Computed values

r2SCAN+rVV10 predicts that FeV2Si2 in P4/mbm has a net spin moment of 0.55 μ_B/atom.

r2SCAN meta-GGA predicts that Sr2Fe2BiSbN in Cm has a net spin moment of 0.04 μ_B/atom.

r2SCAN+rVV10 predicts that Cu2Co2TeO6 in C2/m has a net spin moment of 0.55 μ_B/atom.

HSE06 hybrid DFT gives Hf2CrMn in Fm-3m (-3% [111] uniaxial strain, lateral dimensions fixed) a net spin moment of 0.72 μ_B/atom.

DFT (PBEsol) predicts that CrCo5 in P4/mmm has a net spin moment of 1.01 μ_B/atom.

r2SCAN meta-GGA gives Ge2MnReO6 in Fm-3m (remark: doubtful) a net spin moment of 0.17 μ_B/atom.

v2-sregTM predicts that Mn2AgSnTe4 in I-42m has a net spin moment of 0.00 μ_B/atom.

HSEsol gives ScCr2Ge2 in I4/mmm a net spin moment of 0.00 μ_B/atom.

HSE06 hybrid DFT predicts that Ca6Fe2O in Fm-3m has a net spin moment of 0.56 μ_B/atom.

r2SCAN meta-GGA predicts that CuMnO2 in P-1 has a net spin moment of 0.00 μ_B/atom.

DFT (PBEsol) predicts that LiFeBr2I2 in C2 has a net spin moment of 0.00 μ_B/atom.

r2SCAN meta-GGA predicts that TaCoIrNi in Pmmm has a net spin moment of 0.22 μ_B/atom.

r2SCAN meta-GGA gives NbMnAl in P6_3/mmc (magnetic moments reversed on every other (0001) plane) a net spin moment of 0.00 μ_B/atom.

DFT (PBEsol) gives Cs2KMoBrCl5 in I4mm a net spin moment of 0.30 μ_B/atom.

r2SCAN meta-GGA predicts that Cs2CaMn2Te4 in C2/m (+2.4% biaxial strain in the (010) plane) has a net spin moment of 0.00 μ_B/atom.

r2SCAN meta-GGA gives CeOF in P6_3/mmc a net spin moment of 0.33 μ_B/atom.

DFT (PBEsol) gives Fe4Co2PdNi3 in Amm2 a net spin moment of 1.59 μ_B/atom.

DFT (PBEsol) gives PdCrO4 in Cmmm (parallel spins) a net spin moment of 0.24 μ_B/atom.

r2SCAN meta-GGA predicts that MnNi5Cu6 in Immm (at 6 GPa) has a net spin moment of 0.49 μ_B/atom.

r2SCAN meta-GGA predicts that Co4Pt3Ni in Immm has a net spin moment of 1.21 μ_B/atom.

HSE06 hybrid DFT predicts that MnNiV2O7 in C2 (remark: not the ground state; doubtful: it relaxed to a cell whose proportions differ from the given one's by over 8%) has a net spin moment of 0.64 μ_B/atom.

WC gives CuCrO2 in P6_3/mmc (parallel spins) a net spin moment of 0.75 μ_B/atom.

vdW-DF-C09 predicts that Ti5MoCu4 in P4/mmm has a net spin moment of 0.22 μ_B/atom.

DFT-LDA gives CdI2-type VTe2 (uniaxial [0001] strain of +1%) a net spin moment of 0.16 μ_B/atom.

LDA+SOC predicts that L21 NbCo2Al (uniaxial [001] strain of -0.5%) has a net spin moment of 0.43 μ_B/atom. In the lab, unstrained NbCo2Al (Fm-3m) shows a saturation moment per atom of 0.338 μB (at 4.2 or 5 K).

PBEsol0 gives Cs2LiTiCl6 in P-3m1 a net spin moment of 0.10 μ_B/atom.

r2SCAN meta-GGA gives Fe5Co3PtNi in P4mm a net spin moment of 2.08 μ_B/atom.

DFT-LDA predicts that FeCoSi in P6_3/mmc has a net spin moment of 0.67 μ_B/atom.

r2SCAN meta-GGA predicts that Ti2FeAuCo2Al2 in P-4m2 has a net spin moment of 0.00 μ_B/atom.

DFT (PBEsol) gives VFeIrNi in Pmmm ((001) biaxial strain, ε = -0.5%) (remark: doubtful) a net spin moment of 0.39 μ_B/atom.

r2SCAN meta-GGA gives Sr2Ni4Si3 in I-4m2 (at the lattice parameters of Sr2Pt4Si3) a net spin moment of 0.12 μ_B/atom.

optB88-vdW predicts that C6H8Cl6Cu2N4 in P-1 ((001) biaxial strain, ε = -2.4%) (remark: not the ground state) has a net spin moment of 0.08 μ_B/atom.